Calculated properties

With r2SCAN meta-GGA, we obtain for ordered Sr0.75Ca0.25O3 (space group C2) a shortest center-to-vertex distance in the Ca coordination polyhedron of 2.362 angstrom and a distance from calcium to the furthest atom in its first coordination sphere of 2.417 angstrom. Calculations on In2Ag4Ca3 (space group C2/m) with r2SCAN meta-GGA yield a shortest center-to-vertex distance in the Ca coordination polyhedron of 3.124 angstrom and a distance from calcium to the furthest atom in its first coordination sphere of 3.808 angstrom. With HSE06+D3, we obtain for CaSr2Br6 (space group C2/m) a shortest center-to-vertex distance in the Ca coordination polyhedron of 2.920 angstrom and a distance from calcium to the furthest atom in its first coordination sphere of 2.942 angstrom. With HSE06 hybrid DFT, we obtain for ordered Sr0.5Ca0.5Cu2O2 (space group I-4m2) (+4.5% shear strain between [100] and [001]) (remark: doubtful: the cells may differ in a second way, such as a distortion that only some of them made, so their differences needn't come from the stated change) a shortest center-to-vertex distance in the Ca coordination polyhedron of 2.290 angstrom and a distance from calcium to the furthest atom in its first coordination sphere of 2.303 angstrom.